low-cristobalite SiO2(101) (single-silanol coverage: 4.9 nm⁻²), band of the Hf-O stretch of OH bonded to Hf (one mode per cell) at the reacting site after the step Hf-O-H* + AlMe3 → Hf-O-AlMe2* + CH4 (earlier: HfCl4 binds at O-H and loses Cl as HCl, then H2O replaces the grafted group's Cl with OH, releasing HCl (three times)), 1.6 nm² cell; rev-vdW-DF2 (remark: not checked against measurements; the product may have lower forms; less sure, as it couples to atoms that were held); infrared band strength per cell for out-of-plane polarisation: 1.6 km/mol
(0001) face of beta-Si3N4 carrying 6.0 NH2 sites and 6.0 NH sites per nm², band of the bend of NH bonded to Ru and Si (mixed with the bend of CH bonded to two C and Ru; the higher in wavenumber of 2 such; one mode per cell) at the reacting site after the step N-H* + Ru(EtCp)(dmpd) → N-Ru(EtCp)* + Hdmpd (dmpd = 2,4-dimethylpentadienyl), 1.5 nm² cell; GGA-PBEsol (remark: not checked against measurements; the product may have lower forms; rough, from few k-points); I_IR per cell (in-plane, x + y): 8.3 km/mol
Mo(110) (clean), band of the antisymmetric deformation of CH3 bonded to three Mo (mixed with the umbrella of CH3 bonded to three Mo; the lower in wavenumber of 2 such; one mode per cell) at the reacting site before the step Me* → CH2* + H* (earlier: Me is adsorbed alone), 1.1 nm² cell; r²SCAN+rVV10 (remark: not checked against measurements); infrared band strength per cell for out-of-plane polarisation: 4.0 km/mol
otherwise H-passivated (110) surface of Si, band of the Ge-H stretch of GeH bonded to Ge and two Si (one mode per cell) at the reacting site after the step AsH3(g) → AsH2* + H* (at two bonded surface atoms (bare Ge and bare Ge)), 1.3 nm² cell; rev-vdW-DF2 (remark: not checked against measurements; the product may have lower forms); infrared band strength per cell for out-of-plane polarisation: 10 km/mol
OH-terminated α-Al2O3(0001) with 15.3 bridging OH nm⁻², band of the antisymmetric Ru-C stretch of C bonded to O and Ru (mixed with the skeletal bend at C bonded to three C and Ru; the higher in wavenumber of 2 such; one mode per cell) at the reacting site after the step Ru(dmbd)(CO)3 → Ru(dmbd)(CO)2* + CO (dmbd = 2,3-dimethylbutadiene), 1.4 nm² cell; r²SCAN+rVV10 (remark: not checked against measurements; the product may have lower forms); infrared band strength per cell for out-of-plane polarisation: 0.1 km/mol
a-InGaZnO4 with 6.9 surface OH sites per nm², band of the bend of OH bonded to Ga (one mode per cell) at the reacting site after the step O-SiH2(NEt2)* + H2O → O-SiH2(OH)* + HNEt2 (earlier: SiH2(NEt2)2 binds at O-H and loses NEt2 as HNEt2), 1.2 nm² cell; r²SCAN+rVV10 (remark: not checked against measurements; one small patch, and a learned potential made the glass; the product may have lower forms); infrared band strength per cell for out-of-plane polarisation: 11 km/mol
(0001) face of 4H-SiC with each surface silicon capped by a single hydrogen atom, band of the antisymmetric C-H stretch of CH3 bonded to N (the 2nd highest in wavenumber of 3 such; 3 modes per cell) at the reacting site after the step Si-H* + Hf(NMe2)4 → Si-Hf(NMe2)3* + HNMe2, 1.0 nm² cell; rev-vdW-DF2 (remark: not checked against measurements; the product may have lower forms); infrared band strength per cell for out-of-plane polarisation: 3.6 km/mol
Ir(111) (clean), band of the O-H stretch of OH bonded to two Ir (one mode per cell) at the reacting site before the step OH* → O* + H* (earlier: OH is adsorbed alone), 1.0 nm² cell; rev-vdW-DF2 (remark: not checked against measurements); infrared band strength per cell for out-of-plane polarisation: 5.6 km/mol
bare Rh(111), band of the antisymmetric Ti-Cl stretch of Cl bonded to Rh and Ti (one mode per cell) at the reacting site before the step TiCl3* → TiCl2* + Cl* (earlier: TiCl4 dissociates at its bond to Cl), 1.0 nm² cell; GGA-PBEsol (remark: not checked against measurements); infrared band strength per cell for out-of-plane polarisation: 0.1 km/mol
Ru(0001) (clean), band of the C-H stretch of CH2 bonded to C and two Ru (the higher in wavenumber of 2 such; 2 modes per cell) at the reacting site after the step Et* → CH2=CH2* + H* (earlier: Et is adsorbed alone), 1.0 nm² cell; r²SCAN+rVV10 (remark: not checked against measurements; the product may have lower forms); infrared band strength per cell for out-of-plane polarisation: 0.5 km/mol
hydroxylated m-HfO2(-111) with 2.3 terminal and 2.3 bridging OH groups per nm², band of the skeletal bend at CH bonded to two C and Hf (mixed with the bend of CH bonded to two C and Hf; skeletal bend at Hf bonded to 10 C, Cl and O; the higher in wavenumber of 2 such; 4 modes per cell) at the reacting site after the step O-H* + HfCp2Cl2 → O-Hf(C5H5)2Cl* + HCl, 1.3 nm² cell; GGA-PBEsol (remark: not checked against measurements; the product may have lower forms); infrared band strength per cell for out-of-plane polarisation: 0.3 km/mol